Compound & Method & Work of separation [J/m²] & Shortest distance across [Å] & Interface dipole [eV] \\
\hline
Pbca HfO2(010) on P2/c NiWO4(120) & r2SCAN+rVV10 & 1.57 & 1.94 & 0.419 \\